Calculated properties

| formula | space group | method | average volume per atom [Å³/atom] |
|---|---|---|---|
| N1 O1 Ti10 | P1̄ | r2SCAN | 15.0 |
| C1 Ge2 Si5 | I4̄ | PET-MAD-S 1.6 (machine-learned potential) | 17.6 |
| TiIrZn2 | F-43m | r2SCAN+SOC | 14.3 |
| Ba1 Cu2 Ga1 S4 | I4̄2m | PBEsol | 20.3 |
| O4 Ta1 V1 | P2₁/c | HSE06 | 11.1 |
| As5 Sc6 Se1 | C2/m | r2SCAN | 20.5 |
| ordered TiIrSi₀.₅Ge₀.₅ | Pmn2₁ | SevenNet-l3i5 (machine-learned potential) | 15.2 |
| S2 Se2 Sn1 Ti1 | Imm2 | PBEsol | 22.8 |